Computed values

At the ωB97M-V/SMD//B3LYP-D4 level, the aqueous cleavage of the Si-Si bond of SiF3-SiH2BH3⁻ (a cluster model of boron-doped silicon) by water (3 further explicit waters, in pure water, associative path) (remark: this method missed its lab check) shows a relative electronic energy of the pre-reactive complex (separated reactants set to zero) of -23.0 kJ mol⁻¹, an electronic energy of the first transition structure (Si–O formation accompanied by 2 H transfers) measured from the reactants at infinite separation of 17.6 kJ mol⁻¹, an electronic energy of INT (adduct) relative to infinitely separated reactants of -14.0 kJ mol⁻¹, a second-TS electronic energy referenced to the separated reactants, Si-Si breaks and H transfer of 97.5 kJ mol⁻¹ and an electronic energy change from the isolated reactants to the product complex of -128.3 kJ mol⁻¹.
At the ωB97M-V/SMD//B3LYP-D4 level, the aqueous cleavage of the Si-H bond of SiH(GeH3)2-H (a cluster model of SiGe) by F⁻ with NH4⁺ (3 further explicit waters, etchant at 1 mol/L, its parts already together, associative path) (remark: this method missed its lab check) shows a relative electronic energy of the pre-reactive complex (separated reactants set to zero) of -27.0 kJ mol⁻¹, a ΔE_elec of TS1 (Si-F formation) vs. separated reactants of 12.3 kJ mol⁻¹, an electronic energy of INT (adduct) relative to infinitely separated reactants of -9.2 kJ mol⁻¹, a ΔEel(TS2, Si–H cleavage + H transfer) vs. separated reactants of 53.9 kJ mol⁻¹ and an electronic energy change from the isolated reactants to the product complex of -51.0 kJ mol⁻¹.